compound, symmetry, theory, mean atomic volume [Å³/atom]
Mg3Ir2CuIn3 intermetallic, P-62m, DFT (r2SCAN), 17.7